P42/mnm V8N(100) on Fm-3m ZrO2(110) / r²SCAN+rVV10 / closest atomic contact across the interface 1.95 Å / dipole potential step across the interface 1.42 eV